{"formula": "SnCaN2", "sg": "Pna21, no. 33", "case": "(100) facet, against: water", "xc": "band alignment (HSE06, as a correction to r2SCAN)", "CBM energy above the H⁺/H₂ level at pH 7 (HSE06) [eV]": 1.60, "HSE06 driving force for water oxidation at pH 7 [eV]": -0.35, "lower of the HSE06 driving forces for hydrogen and oxygen evolution at pH 7 [eV]": -0.35}